Simulation summary

TASK on r²SCAN geometries predicts that F-43m InAs containing 2.8×10²⁰ cm⁻³ of Y_In defects (1.56% of In sites) (non-SOC calculation, ordered array of charge-neutral dopants, undoped r2SCAN+rVV10 cell parameters) (remark: not checked against measurements) has a centroid of the Y d resonance in the conduction band with respect to the VBM of 2.72 eV, an offset from the valence band maximum to the low-energy edge of the yttrium d resonance in the conduction band of 2.60 eV, an upper edge of the yttrium d resonance in the conduction band with respect to the valence-band maximum of 2.88 eV, an Y d-level occupancy (level in the CB) of 0.0 % and an Y character of the Y d level in the conduction band of 36 %.